Calculated properties

According to r²SCAN+rVV10, the reaction Si-O + NH3 → Si-NH2 + H-O of one molecule with one Si-O bond in amorphous SiO2 (at one 1.63 Å bond picked for a low transition state, with the attacked Si bonded to 4 O, and the leaving O to 2 Si at an angle of 143° to the bond, in the product) (remark: a learned potential made the glass) has a partial charge of the attacked silicon from Bader analysis of 3.23 e, a Bader charge of the leaving oxygen of -1.48 e, a net Bader charge on the reacting molecule's N of -1.65 e and a transferred-H Bader charge of 0.64 e. According to r²SCAN+rVV10, the reaction Si-N + H2 → Si-H + H-N of one molecule with one Si-N bond in amorphous SiCN:H with a hydrogen content of 39 at.% (simulation cell Si<sub>36</sub>N<sub>22</sub>C<sub>28</sub>H<sub>54</sub>) (at one 1.75 Å bond picked for a low transition state, with the attacked Si bonded to 2 N and 2 C, and the leaving N to 1 H and 2 Si at angles of 108° and 115° to the bond, at the transition state) (remark: the glass is a bond-switching model; the highest of 2 saddles; the attacked bond doesn't fully break) has a partial charge of the attacked silicon from Bader analysis of 2.86 e, a Bader charge of the leaving nitrogen of -1.84 e, a Bader charge on the attacking H atom of the molecule of -0.57 e and a transferred-H Bader charge of 0.40 e. According to r²SCAN+rVV10, the reaction Si-H + NH3 → Si-NH2 + H2 of one molecule with one Si-H bond in hydrogenated amorphous silicon carbide (SiC:H) with 42% H (modelled as Si40C44H60) (at one 1.49 Å bond picked for a low transition state, with the attacked Si bonded to 1 H and 3 C, and the leaving H to 1 Si, at the transition state) (remark: the glass is a bond-switching model; the highest of 2 saddles) has a partial charge of the attacked silicon from Bader analysis of 2.79 e, a Bader charge of the leaving hydrogen of -0.67 e, a net Bader charge on the reacting molecule's N of -1.41 e and a transferred-H Bader charge of 0.49 e.